First-principles data

According to rVV10, ZnLiCl3 in Cmc21, no. 36 has a computed largest eigenvalue gap in the neighborhood of the Fermi level of 3.919 eV and a computed HOMO-LUMO gap of 3.919 eV.
At the MN15 level, Zn2CdSe3 in I-4m2, no. 119 shows a computed largest eigenvalue gap in the neighborhood of the Fermi level of 3.091 eV and a computed HOMO-LUMO gap of 3.091 eV.
According to MS1, v_{V}^{×} (8-fold site) in V3O7 in Pmmn, no. 59 (simulation box of 40 atoms) has a computed largest eigenvalue gap in the neighborhood of the Fermi level of 1.889 eV and a computed HOMO-LUMO gap of 1.889 eV.
At the TM level, Al5Ga3P7As in R3m, no. 160 shows a computed largest eigenvalue gap in the neighborhood of the Fermi level of 1.450 eV and a computed HOMO-LUMO gap of 1.450 eV.
At the hybrid DFT (HSE06) level, a nanosheet of GeAsSe shows a computed largest eigenvalue gap in the neighborhood of the Fermi level of 1.519 eV and a computed HOMO-LUMO gap of 1.519 eV.
At the hybrid DFT (HSE06) level, HfBa2Se4 in P21/m, no. 11 shows a computed largest eigenvalue gap in the neighborhood of the Fermi level of 2.966 eV and a computed HOMO-LUMO gap of 2.966 eV.
At the HISS level, Se_{Te} (site 3 of 3) in SnGe5S3Te3 in P1, no. 1 (substitution level 1/12) shows a computed largest eigenvalue gap in the neighborhood of the Fermi level of 0.768 eV and a computed HOMO-LUMO gap of 0.768 eV.
According to HSE06+D3, V_{Cl}^{×} (site 1 of 3) in ordered BeCl1.5I0.5 in Cm, no. 8 (simulation box of 36 atoms) has a computed largest eigenvalue gap in the neighborhood of the Fermi level of 2.701 eV, a computed HOMO-LUMO gap of 2.701 eV, a total spin moment m_s of the cell of 1 μB and a maximum local spin moment of 0.173 μB.
At the HISS level, Re_{Fe} in FeK2C4O4 in Fddd, no. 70 (substitution level 1/4) shows a computed largest eigenvalue gap in the neighborhood of the Fermi level of 2.137 eV, a computed HOMO-LUMO gap of 1.053 eV, a total spin moment m_s of the cell of 1 μB and a maximum local spin moment of 0.043 μB.
At the TPSSh level, a neutral Hg-on-Zn antisite (site 4 of 4) in Hg2Zn4STe5 in Cm (36-atom cell) shows a computed largest eigenvalue gap in the neighborhood of the Fermi level of 0.858 eV and a computed HOMO-LUMO gap of 0.858 eV.
At the r2SCANh level, W_{V} in wolframite-type VInO4 (substitution level 1/4) shows a computed largest eigenvalue gap in the neighborhood of the Fermi level of 2.055 eV, a computed HOMO-LUMO gap of 0.552 eV, a total spin moment m_s of the cell of 1 μB and a maximum local spin moment of 0.673 μB.
At the DFT (PBEsol) level, Sb substituting for Te in Cd5S4Te in I-4m2 (1 in 5) shows a computed largest eigenvalue gap in the neighborhood of the Fermi level of 0.404 eV and a computed HOMO-LUMO gap of 0.000 eV. When CdS0.8Te0.2 (alloy) is measured, the optical gap is 2.0 eV (film, direct allowed transition, Tauc plot).